Calculated properties

Task: estimate the DFT (PBE) result for cubic CMnNi2W3 (Fd-3m).
Answer: lattice constant a 11.13 Å

Task: estimate the PBE+D3(BJ) result for trigonal MoReS8Sn2 (P3m1) (+1.2% uniaxial strain parallel to [11-20]).
Answer: lattice constant a 3.388 Å, lattice constant c 23.54 Å, density 5.458 g/cm³, mean distance to the nearest neighbour 2.491 Å, shortest distance from Re to its first shell of neighbours 2.413 Å and longest distance from Re to its first shell of neighbours 2.424 Å

Task: estimate the DFT (PBE) result for monoclinic HfMoN4Nb2 (Cm) (+1.5% uniaxial strain parallel to [001]).
Answer: longest distance from Mo to its first shell of neighbours 2.207 Å and mean transverse strain -0.377 %

Q: What does GFN1-xTB (tight binding) give for tetragonal CN8Si5 (I-4)?
A: The electron effective mass is 1.00 electron masses.